[SevenNet-0 (machine-learned potential)] V2Sn2S3Se5, neutral Se monovacancy (site 1 of 5) in a sheet, 36-atom supercell, elemental reference states: defect formation energy = 0.5 eV
[vdW-DF] Nb3Au2 (space group I4/mmm), Lu substituting for Nb (next to 5 Au and 9 Nb), 1 in 15: density of states within about 0.4 eV of the Fermi energy = 0.704 states/eV per atom